First-principles data

When an iron–scandium defect pair (Fe_{Ga}–Sc_{Ga}) in wurtzite GaN (charge 0, spin 5/2, about C1 symmetry, nucleus: Ga with 4 N at 1.94 to 1.96 Å, 3.2 Å from the atom with the most spin) is calculated with DD-PBE0 on HSE06 geometries (remark: the isotropic part lacks core polarization), the isotropic ⁶⁹Ga hyperfine coupling a is 7.56 MHz and the axial ⁶⁹Ga hyperfine coupling b (A∥ = a + 2b) is 1.20 MHz.

When a boron–vacancy defect pair (B_{Ga}–V_{Ga}) in cubic GaAs (charge -1, spin 1, about Cs symmetry, nucleus: Ga with 4 As at 2.44 to 2.50 Å, 4.32 Å from the atom with the most spin, mean of 2 alike) is calculated with DD-PBE0 on HSE06 geometries (remark: the isotropic part lacks core polarization), the isotropic ⁶⁹Ga hyperfine coupling a is -10.8 MHz and the axial ⁶⁹Ga hyperfine coupling b (A∥ = a + 2b) is 1.10 MHz.